Calculations on RuCp2 adsorbed on graphite(0001) (molecular adsorption, coverage 0.77 nm⁻²) with r²SCAN+rVV10 yield a shortest nonbonded distance from adsorbate H to surface C of 2.78 Å.